[rev-vdW-DF2] I2 adsorbed on Si-terminated IrSi(011) (axes b < a < c) (remark: some starts fell apart, so it may be short-lived): zero-point energy change on adsorption = 0.01 eV, net Bader charge on the adsorbate = -0.32 e, work function change on adsorption (one adsorbate per 1.57 nm²) = 0.60 eV, highest harmonic wavenumber of the adsorbate = 132 cm-1
[rev-vdW-DF2] Cu(hfac)(vtms) adsorbed on Al-terminated θ-CuAl2(001), hfac: hexafluoroacetylacetonate, vtms: vinyltrimethylsilane, SiC5H12: zero-point energy change on adsorption = -0.05 eV, net Bader charge on the adsorbate = -2.38 e, work function change on adsorption (one adsorbate per 1.83 nm²) = 0.18 eV, highest harmonic wavenumber of the adsorbate = 3091 cm-1
[rev-vdW-DF2] atomic F on Ir(111): zero-point energy change on adsorption = 0.04 eV, net Bader charge on the adsorbate = -0.57 e, work function change on adsorption (one adsorbate per 1.03 nm²) = 0.33 eV, highest harmonic wavenumber of the adsorbate = 497 cm-1
[rev-vdW-DF2] AlH3 adsorbed on Ru(0001): zero-point energy change on adsorption = 0.07 eV, net Bader charge on the adsorbate = 0.53 e, work function change on adsorption (one adsorbate per 1.02 nm²) = 0.01 eV, highest harmonic wavenumber of the adsorbate = 1895 cm-1
[rev-vdW-DF2] SiH3OC(CH3)(CHC(CH3)(O)) adsorbed on Cu(111) (remark: a lower, chelated state may have been missed; some starts fell apart, so it may be short-lived): zero-point energy change on adsorption = -0.09 eV, net Bader charge on the adsorbate = -0.21 e, work function change on adsorption (one adsorbate per 0.9 nm²) = -0.95 eV, highest harmonic wavenumber of the adsorbate = 3076 cm-1
[rev-vdW-DF2] N2 adsorbed on Mo(321): zero-point energy change on adsorption = 0.04 eV, net Bader charge on the adsorbate = -1.59 e, work function change on adsorption (one adsorbate per 1.11 nm²) = 0.08 eV, highest harmonic wavenumber of the adsorbate = 824 cm-1
[rev-vdW-DF2] C2H4* on Si-terminated CoSi2(111): zero-point energy change on adsorption = 0.05 eV, net Bader charge on the adsorbate = -0.64 e, work function change on adsorption (one adsorbate per 1.12 nm²) = -0.58 eV, highest harmonic wavenumber of the adsorbate = 3032 cm-1
[rev-vdW-DF2] Si2H6 adsorbed on Si-terminated PtSi(011) (axes b < a < c): zero-point energy change on adsorption = 0.01 eV, net Bader charge on the adsorbate = -0.03 e, work function change on adsorption (one adsorbate per 1.58 nm²) = -0.04 eV, highest harmonic wavenumber of the adsorbate = 2153 cm-1
[rev-vdW-DF2] BH2Cl adsorbed on Ni(111): zero-point energy change on adsorption = 0.02 eV, net Bader charge on the adsorbate = -0.32 e, work function change on adsorption (one adsorbate per 0.85 nm²) = -0.20 eV, highest harmonic wavenumber of the adsorbate = 1907 cm-1
[rev-vdW-DF2] cyclo-CH(SiI3)CHCHCHCH adsorbed on the Co/Si-terminated CoSi(100) surface: zero-point energy change on adsorption = 0 eV, net Bader charge on the adsorbate = -0.26 e, work function change on adsorption (one adsorbate per 1.17 nm²) = -0.70 eV, highest harmonic wavenumber of the adsorbate = 3113 cm-1
[rev-vdW-DF2] Ni(dmap)2 adsorbed on Si-terminated NiSi2(111), dmap: 1-dimethylamino-2-propoxide: zero-point energy change on adsorption = 0.05 eV, net Bader charge on the adsorbate = -0.13 e, work function change on adsorption (one adsorbate per 1.54 nm²) = -1.39 eV, highest harmonic wavenumber of the adsorbate = 3076 cm-1
[rev-vdW-DF2] Ru(chd)(CO)3 adsorbed on Ru/Si-terminated CsCl-type RuSi(110), chd: 1,3-cyclohexadiene: zero-point energy change on adsorption = -0.05 eV, net Bader charge on the adsorbate = 0.02 e, work function change on adsorption (one adsorbate per 1.7 nm²) = 0.07 eV, highest harmonic wavenumber of the adsorbate = 3090 cm-1